trigonal PtNi(11-20) (space group #156), 6.7 Å thick | PET-OMat-S (machine-learned potential) | surface energy: 2.22 J/m²